First-principles data

Crystal  System  Functional  Remark  Band centre of the lowest spin-majority Ti d band within the conduction band, measured from the valence band maximum [eV]  Lowest majority-spin conduction-band Ti d level, bottom relative to E_VBM [eV]  Maximum energy of the lowest majority-spin Ti d-like conduction-band resonance above E_VBM [eV]  Electron filling of the lowest-lying majority-spin titanium d level within the conduction band [%]  Titanium share of the lowest majority-spin Ti d band in the conduction band [%]
titanium-doped α-Ga₂O₃ (R-3c), 3.12% Ga-site substitution, 1.3×10²¹ cm⁻³  neutral dopants repeated periodically, r2SCAN lattice constants of the undoped host, site symmetry 1, SOC neglected  LAK on r2SCAN geometries  not checked against measurements; another form is close in energy, and other methods may prefer it  4.96  4.86  5.04  0.0  81